Simulation summary

crystal & symmetry & case & method & result & measured \\
\hline
K$_{2}$CaMgAs$_{2}$ & P$\bar{4}$m2 & - & HISS & calculated E$_{g}$ (direct) 2.253 eV; polycrystalline shear modulus in the Voigt-Reuss-Hill approximation 16.24 GPa; aggregate Young's modulus Y (VRH) 40.65 GPa; c$_{11}$ 58.19 GPa; c$_{12}$ 9.94 GPa; c$_{13}$ 16.42 GPa & - \\
WMo$_{3}$SSe$_{7}$ & P3m1 & at 4.5 GPa & HSE06+D3(BJ) & calculated E$_{g}$ (direct) 1.567 eV & - \\
Mg$_{2}$CdZnS$_{4}$ & R3m & - & B1WC & calculated E$_{g}$ (direct) 2.278 eV & - \\
diantimony trioxide (Sb$_{2}$O$_{3}$) & P2$_{1}$/c & -1.2% biaxial strain in the (010) plane & rVV10 & calculated E$_{g}$ (direct) 2.492 eV & unstrained Sb2O3 (orthorhombic, Pccn): optical gap = 3.3 eV \\
Be$_{2}$CdZn$_{2}$S$_{5}$ & R3m & +3% biaxial strain in the (11-20) plane, other dimensions held & M06-SX & calculated E$_{g}$ (direct) 3.044 eV & - \\
Sr$_{2}$TaNO$_{3}$ & Cmcm & -1.2% biaxial strain in the (010) plane & HSE03 & calculated E$_{g}$ (direct) 1.766 eV & - \\
CdMgSTe & Pmm2 & -1.5% biaxial strain in the (100) plane & DFT (LDA) & calculated E$_{g}$ (direct) 0.795 eV & - \\
Sr$_{3}$S$_{2}$Te & P$\bar{3}$m1 & on the lattice of Ba3S2Te & hybrid DFT (HSE06) & calculated E$_{g}$ (direct) 2.680 eV & - \\